Compound; System; Theory; Remark; Binding energy (positive if bound) relative to 2 separate atoms of interstitial F 5.1 Å into the Al0.25Ga0.75N (Fermi level at the CBM of Al0.25Ga0.75N) [eV]
near-interface N vacancy complexed with 2 F atoms at Al₂O₃/Al₀.₂₅Ga₀.₇₅N(0001); 1.5 Å from the Al₂O₃/Ga-face Al₀.₂₅Ga₀.₇₅N(0001) interface (interface 1), on the Al₀.₂₅Ga₀.₇₅N side; HSE06 hybrid DFT; "one site in one model; the defect moves or rebonds away from this site; not checked against measurements"; 4.78